Calculated properties

* gas-phase addition Mo((CH3)3CN)2Cl2 + BCl3 → Mo(BCl2NC(CH3)3)((CH3)3CN)Cl3: r²SCAN-D4//ωB97X-D3(BJ) (remark: not checked against measurements) ΔH of reaction at 298 K -64.3 kJ mol⁻¹